DFT results

Task: estimate the DFT-r2SCAN result for a neutral Tl monovacancy in Fe3Tl2S4 [C2/m] (36-atom cell).
Answer: average outward displacement of the defect's nearest neighbors -0.137 angstrom and largest displacement of a host atom 0.380 angstrom

Task: estimate the DFT-r2SCAN result for a neutral Ga vacancy (site 1 of 7) in Ga7P3As2Sb2 [P1] (28-atom cell).
Answer: average outward displacement of the defect's nearest neighbors -0.327 angstrom and largest displacement of a host atom 0.497 angstrom

Q: What does DFT-r2SCAN give for neutral Sc on the Pd site (4-fold site) in Pd3HfSc2Ge3 [Amm2] (36-atom cell)?
A: The average outward displacement of the defect's nearest neighbors is 0.061 angstrom and the largest displacement of a host atom is 0.157 angstrom.

Task: estimate the DFT-r2SCAN result for a neutral Ga vacancy (4-fold site) in Ba2Pt4Ga3Sb [C222] (30-atom cell).
Answer: average outward displacement of the defect's nearest neighbors 0.185 angstrom and largest displacement of a host atom 0.188 angstrom

Task: estimate the DFT-r2SCAN result for a neutral P monovacancy (site 1 of 5) in In7P5As2 [P1] (28-atom cell).
Answer: average outward displacement of the defect's nearest neighbors -0.256 angstrom and largest displacement of a host atom 0.435 angstrom

Q: What does DFT-PBEsol give for a neutral As monovacancy (site 3 of 3) in ordered Ga0.75Al0.25As0.375Sb0.625 [Pm] (32-atom cell)?
A: The average outward displacement of the defect's nearest neighbors is -0.419 angstrom and the largest displacement of a host atom is 0.807 angstrom.

Task: estimate the DFT-r2SCAN result for a neutral Pd monovacancy (next to 4 Mg and 8 Pd) in Pd6NbMg [P4/mmm] (32-atom cell).
Answer: average outward displacement of the defect's nearest neighbors -0.015 angstrom and largest displacement of a host atom 0.038 angstrom

Q: What does DFT-r2SCAN give for neutral W on the Si site (site 1 of 5) in ordered W0.75Mo0.25Ge0.25Si1.75 [Imm2] (36-atom cell)?
A: The average outward displacement of the defect's nearest neighbors is 0.026 angstrom and the largest displacement of a host atom is 0.039 angstrom.

Q: What does DFT-r2SCAN give for a neutral Ag monovacancy (site 2 of 3) in AlAg5 [P4/mmm] (24-atom cell)?
A: The average outward displacement of the defect's nearest neighbors is -0.040 angstrom and the largest displacement of a host atom is 0.086 angstrom.

Q: What does DFT-r2SCAN give for a neutral Pt vacancy in Ti2IrPtCu2Al2 [P-4m2] (32-atom cell)?
A: The average outward displacement of the defect's nearest neighbors is -0.070 angstrom and the largest displacement of a host atom is 0.090 angstrom.

Task: estimate the DFT-r2SCAN result for neutral Te on the Cd site in ordered Mg0.4Cd0.4Hg0.2Te [C2] (30-atom cell).
Answer: average outward displacement of the defect's nearest neighbors 0.203 angstrom and largest displacement of a host atom 0.323 angstrom

Q: What does DFT-PBEsol give for a neutral Ni monovacancy (6-fold site) in Ni3FeP2 [C2/c] (24-atom cell) (remark: doubtful: the result may have an error that comes from the set-up or the analysis)?
A: The average outward displacement of the defect's nearest neighbors is -0.096 angstrom.

Q: What does DFT-r2SCAN give for a neutral Ir vacancy in D019 WIr3 [P63/mmc] (24-atom cell)?
A: The average outward displacement of the defect's nearest neighbors is -0.034 angstrom and the largest displacement of a host atom is 0.075 angstrom.

Task: estimate the DFT-r2SCAN result for a neutral P vacancy in La2PTe [R-3m] (28-atom cell).
Answer: average outward displacement of the defect's nearest neighbors 0.102 angstrom and largest displacement of a host atom 0.106 angstrom

Q: What does DFT-r2SCAN give for a neutral W vacancy in Nb6WRh [Pm-3] (32-atom cell)?
A: The average outward displacement of the defect's nearest neighbors is 0.031 angstrom and the largest displacement of a host atom is 0.038 angstrom.

Q: What does DFT-r2SCAN give for a neutral Ru-on-Ga antisite in RuPtGa2 [P4/mmm] (32-atom cell)?
A: The average outward displacement of the defect's nearest neighbors is 0.000 angstrom and the largest displacement of a host atom is 0.103 angstrom.

Task: estimate the DFT-r2SCAN result for a neutral Cu monovacancy (site 4 of 5) in Sn8Cu5Au3 [P3m1] (48-atom cell).
Answer: average outward displacement of the defect's nearest neighbors -0.072 angstrom and largest displacement of a host atom 0.105 angstrom

Q: What does DFT-r2SCAN give for a neutral Si-on-Mg antisite in Mg2LaSi2 [P4/mmm] (40-atom cell)?
A: The average outward displacement of the defect's nearest neighbors is -0.025 angstrom and the largest displacement of a host atom is 0.090 angstrom.

Q: What does DFT-r2SCAN give for a neutral Ti monovacancy in Al7Ti [Fm-3m] (32-atom cell)?
A: The average outward displacement of the defect's nearest neighbors is -0.028 angstrom and the largest displacement of a host atom is 0.028 angstrom.

Task: estimate the DFT-r2SCAN result for a neutral Ba monovacancy in AuScBaSe3 [P21/m] (24-atom cell).
Answer: average outward displacement of the defect's nearest neighbors 0.037 angstrom and largest displacement of a host atom 1.022 angstrom

Task: estimate the DFT-r2SCAN result for a neutral Ba monovacancy in Mg2BaP2 [I4/mmm] (45-atom cell).
Answer: average outward displacement of the defect's nearest neighbors -0.049 angstrom and largest displacement of a host atom 0.186 angstrom

Task: estimate the DFT-r2SCAN result for neutral Zn on the Hf site in Zn6CuHf2 [P-3m1] (27-atom cell).
Answer: average outward displacement of the defect's nearest neighbors 0.007 angstrom and largest displacement of a host atom 0.159 angstrom

Q: What does DFT-PBEsol give for a neutral U vacancy in UCdO4 [Cmmm] (24-atom cell)?
A: The average outward displacement of the defect's nearest neighbors is 0.379 angstrom and the largest displacement of a host atom is 0.450 angstrom.

Q: What does DFT-r2SCAN give for a neutral Pt-on-In antisite (3-fold site) in BaPtIn5 [P4/mmm] (28-atom cell)?
A: The average outward displacement of the defect's nearest neighbors is -0.111 angstrom and the largest displacement of a host atom is 0.667 angstrom.

Q: What does DFT-r2SCAN give for neutral Pt on the Al site (next to 6 Al, 4 Cu and 2 Pt) in Al3Cu2Pt3 [P4mm] (32-atom cell)?
A: The average outward displacement of the defect's nearest neighbors is -0.005 angstrom and the largest displacement of a host atom is 0.211 angstrom.

Task: estimate the DFT-PBEsol result for a neutral Zn monovacancy (site 3 of 4) in Ga3Zn7 [P-1] (30-atom cell).
Answer: average outward displacement of the defect's nearest neighbors -0.099 angstrom and largest displacement of a host atom 0.434 angstrom

Task: estimate the DFT-PBEsol result for a neutral O monovacancy in SnTaK2O6 [Fm-3m] (30-atom cell).
Answer: average outward displacement of the defect's nearest neighbors 0.233 angstrom and largest displacement of a host atom 0.252 angstrom

Q: What does DFT-r2SCAN give for a neutral In vacancy (site 2 of 5) in In5Al3As8 [Cm] (32-atom cell)?
A: The average outward displacement of the defect's nearest neighbors is -0.178 angstrom and the largest displacement of a host atom is 0.362 angstrom.

Q: What does DFT-r2SCAN give for a neutral Se monovacancy (site 2 of 2) in Y8PSe4S3 [R-3m] (32-atom cell)?
A: The average outward displacement of the defect's nearest neighbors is -0.040 angstrom and the largest displacement of a host atom is 0.059 angstrom.

Q: What does DFT-r2SCAN give for neutral Si on the Hf site in Mo3Hf2Si [P63/mmc] (36-atom cell)?
A: The average outward displacement of the defect's nearest neighbors is -0.002 angstrom and the largest displacement of a host atom is 0.174 angstrom.

Q: What does DFT-r2SCAN give for neutral Zn on the Hg site (site 1 of 2) in ordered Mg0.2Hg0.4Zn0.4Te [Cm] (30-atom cell)?
A: The average outward displacement of the defect's nearest neighbors is -0.150 angstrom and the largest displacement of a host atom is 0.166 angstrom.

Q: What does DFT-r2SCAN give for a neutral Al monovacancy (site 1 of 4) in Al7Ag [P4/mmm] (32-atom cell)?
A: The average outward displacement of the defect's nearest neighbors is -0.038 angstrom and the largest displacement of a host atom is 0.048 angstrom.